Computed values

formula, symmetry, method, remark, density of states within about 0.4 eV of the Fermi level [states/eV per atom]
Al₃MoSc₄, "Fmmm, orthorhombic", MVS, "doubtful: the average over energy may be far from the value at the Fermi level itself, and can even change the other way", 0.594